Calculations on Ni_3 on hydroxylated monoclinic HfO₂(1̄11) (2.3 terminal, 2.3 bridging OH per nm²) (most stable of the structures adsorbed flat) with r2SCAN+rVV10 yield a shortest intracluster Ni–Ni distance of 2.17 Å, a d_min(O_surf) of 1.87 Å, a net Bader charge of the cluster of 0.32 e, a net Hirshfeld spin moment of the cluster of 2.2 μ_B and an E_adh (vs. isolated cluster at its as-adsorbed geometry, positive if bound) of 4.43 eV.
Calculations on Ni_3/CoSi₂(111) (bare, Si-Co-Si-terminated) (most stable of the structures adsorbed flat) with r2SCAN+rVV10 (remark: the flat form isn't level) yield a shortest intracluster Ni–Ni distance of 2.51 Å, a d_min(Si_surf) of 2.24 Å, a net Bader charge of the cluster of -0.60 e, a net Hirshfeld spin moment of the cluster of 0.9 μ_B and an E_adh (vs. isolated cluster at its as-adsorbed geometry, positive if bound) of 12.07 eV.
Calculations on a cluster of 3 nickel atoms on the otherwise adsorbate-free (110) face of rutile TiO₂ (lowest-energy 3D or upright configuration) with r2SCAN+rVV10 (remark: depends on the slab's thickness) yield a shortest intracluster Ni–Ni distance of 2.21 Å, a d_min(O_surf) of 1.99 Å, a net Bader charge of the cluster of 0.71 e, a net Hirshfeld spin moment of the cluster of 2.4 μ_B and an E_adh (vs. isolated cluster at its as-adsorbed geometry, positive if bound) of 4.71 eV.
With r2SCAN+rVV10, we obtain for monolayer MoTe₂ with an adsorbed Ni_3 cluster (lowest-energy 3D or upright configuration) (remark: an atom lies within the surface) a shortest intracluster Ni–Ni distance of 2.23 Å, a d_min(Te_surf) of 2.34 Å, a net Bader charge of the cluster of -0.62 e, a net Hirshfeld spin moment of the cluster of 0.0 μ_B and an E_adh (vs. isolated cluster at its as-adsorbed geometry, positive if bound) of 6.47 eV.